First-principles data

| Compound | Space group | Method | Remark | Result |
|---|---|---|---|---|
| CrMn$_4$Al$_3$ | P4/mmm | DFT (r2SCAN) | - | Cr 3d partial density of states at the Fermi level per eV per Cr atom 0.45; Mn 3d partial density of states at the Fermi level per eV per Mn atom 0.69; Al 3p partial density of states at the Fermi level per eV per Al atom 0.18 |
| low-temperature phase MnBi | - | DFT (r2SCAN) | - | width of the photon-energy range with hyperbolic dispersion 0.00 eV; average interband ε₂ between 800 and 2500 nm 24 |
| SrSc$_4$Zn$_5$ | P4/mmm | DFT (r2SCAN) | - | DOS at the Fermi level 0.69 per eV per atom |
| Cu2Mn3TiS8 | R-3m | hybrid DFT (HSE06) | - | calculated E$_g$ (one spin channel) 1.04 eV |
| CuMnAsS$_4$ | Imma | DFT (r2SCAN) | - | DOS at the Fermi level 0.35 per eV per atom |
| PrMn$_6$Sn$_6$ | Immm | DFT (r2SCAN) | - | Sn 5p electron count per atom (filled states) 3.0; E$_F$-referenced center of mass of the occupied Sn 5p partial DOS -3.17 eV |
| AuSBr | P2$_1$/c | r2SCAN+rVV10 | - | CBM effective mass 1.40 m_e |
| SrPdAgGe$_2$ | I-4m2 | DFT (r2SCAN) | metallic, and in good metals electrons carry most of the heat | electronic heat conductivity λ$_e$ at 300 K by the Wiedemann–Franz–Lorenz law 37 W/(m K); ratio of bulk to shear moduli (K/G) 2.29; longitudinal sound velocity v$_L$ 4.20 km s⁻¹; shear-wave speed c$_s$ 2.21 km s⁻¹; average elastic wave velocity v$_m$ 2.47 km s⁻¹; Debye temp. 268 K; minimum lattice thermal conductivity 0.64 W/(m K) |
| Mg4MnO5 | C2/m | r2SCAN+U | - | electric field gradient V$_{zz}$ at Mn 1.20 ×10²¹ V/m²; EFG asymmetry parameter η at the Mn site 0.31; magnitude of the Mn quadrupole coupling constant 9.59 MHz; highest nuclear quadrupole resonance frequency of manganese 2.82 MHz |
| Ta$_3$Ni$_7$ | P-1 | DFT (r2SCAN) | - | ρλ product along the least favorable axis 32.5 ×10⁻¹⁶ Ω m² |
| Ga(SO$_4$)F | C2/c | DFT (r2SCAN) | - | Ga 4s electron count per atom (filled states) 0.5; occupied Ga 4s band center relative to the valence band maximum -8.17 eV; Ga 4p electron count per atom (filled states) 0.8; occupied Ga 4p band center relative to the valence band maximum -6.06 eV; S 3p electron count per atom (filled states) 1.2; occupied S 3p band center relative to the valence band maximum -6.31 eV |
| CaYCuAs$_2$ | P6$_3$mc | DFT (r2SCAN) | - | formation energy per atom -1.27 eV atom⁻¹ |